With vdW-DF-C09, we obtain for Sr₂HfZrO₆ in P4/mmm a volume of 14.0 Å³ per atom.